DFT results

formula	symmetry	case	functional	remark	result
Si(100)-(2×1) with the dangling bond of every dimer atom saturated by one Cl	-	C atom (in C2H5; bonded to 3 H and C) of reacted AlEt3 (split into C4H10AlCl (with Cl from the slab, with no bond to the surface) and C2H5 (on Si)), coverage 0.85 per nm²	r2SCAN on r2SCAN+rVV10 geometries	other products may be lower	Bader charge of C (ground state) 0.01 e; Bader charge of C (with the core hole, counting its charge) -1.11 e; adsorbate's gain of Bader electrons with the core hole (which overstates the charge transfer) 0.19
amorphous Ga-Zn oxide (Ga:Zn = 1:1)	-	O atom (bonded to 2 Ga and 1 Zn; 2.68 Å from the defect) at interstitial H (charge +1; as a hydroxyl; nearest metals Zn at 2.4 Å, Zn at 2.4 Å, Zn at 2.5 Å, Ga at 2.6 Å and Ga at 2.7 Å)	LAK on r2SCAN geometries	such values missed their lab check; a learned potential made the glass; includes a lasting rearrangement of the glass	quadrupole coupling C_Q of ¹⁷O 4.33 MHz
the reaction Ru(cod)(CO)3(g) + 2 CH3CH2OH(g) → Ru(s) + 2 CH3CHO(g) + 4 C2H4(g) + 3 CO(g)	-	cod: 1,5-cyclooctadiene	RPBE//rev-vdW-DF2	this method missed its lab check, putting depositions too far uphill	electronic reaction energy 3.96 eV; reaction free energy with each gas at 1 bar (200 °C) -1.40 eV; reaction free energy with each gas at 1 bar (300 °C) -2.39 eV; reaction free energy with each gas at 1 bar (400 °C) -3.36 eV
GaN	P63mc	interstitial H at the threading edge (a-type) dislocation, Burgers vector 1/3⟨11-20⟩, line along [0001], glide plane (1-100), core structure: 5/7 ring, one defect per 10.4 Å of line	DFT (r2SCAN)	-	distance from H to its nearest atom (at the core, charge 0) 1.05 Å; Löwdin charge of H (at the core, charge 0) 0.31 e; Hirshfeld moment of H (at the core, charge 0) 0.01 μB; distance of its best site from the core's centre (charge 0) 0.4 Å; excess Voronoi volume of its best site in the clean core (charge 0) -0.2 %